Calculated properties

LAK on r2SCAN geometries predicts that an In atom (bonded to 5 O; 3.17 Å from the defect) at an O vacancy (charge 0; the missing O was bonded to 2 In, 1 Ga and 1 Zn; nearest metals In at 2.0 Å, In at 2.1 Å, Ga at 2.4 Å, Zn at 2.4 Å and In at 3.2 Å) in InGaZnO4 in the amorphous phase (remark: such values missed their lab check, which had only other elements; a learned potential made the glass) has an indium-115 quadrupolar coupling C_Q of -215 MHz. r2SCAN meta-GGA predicts that an In atom (bonded to 5 O and 1 H; to 6 O without the defect; 1.91 Å from the defect) at interstitial H (charge -1; as H on metal; nearest metals Zn at 1.7 Å, In at 1.9 Å, In at 2.6 Å, Zn at 2.7 Å and In at 3.0 Å) in amorphous In-Ga-Zn-O (In:Ga:Zn = 2:1:1) (remark: such values missed their lab check, which had only other elements; a learned potential made the glass; usually not the lowest form at this charge) has an indium-115 quadrupolar coupling C_Q of -173 MHz and a ηQ of 0.23. HSE06 on r2SCAN geometries predicts that an In atom (bonded to 6 O; 3.79 Å from the defect) at interstitial H (charge +1; as a hydroxyl; nearest metals In at 2.4 Å, Ga at 2.7 Å, In at 2.7 Å, In at 2.8 Å and In at 2.9 Å) in amorphous indium gallium oxide with an atomic In:Ga ratio of 3:1 (remark: such values missed their lab check, which had only other elements; a learned potential made the glass) has an indium-115 quadrupolar coupling C_Q of 159 MHz.